- WNa5SbSe2S6 (P2, #3): DFT-HSE06 calculated band gap 2.51 eV
- Ti36YSi17N18 (P-6m2, #187): DFT-r2SCAN formation enthalpy -1.28 eV per atom